Calculated properties

[HSE06 on r2SCAN geometries] InGaZnO4 in the amorphous state, Ga atom (bonded to 4 O; 3.11 Å from the defect) at an O vacancy holding two H (charge +2; as one H on metal and a hydroxyl; the missing O was bonded to 3 In and 1 Zn; nearest metals Zn at 1.7 Å, In at 2.2 Å, In at 2.3 Å, In at 2.5 Å and Zn at 3.0 Å) (remark: such values missed their lab check; a learned potential made the glass): quadrupole coupling C_Q of ⁷¹Ga = -19.3 MHz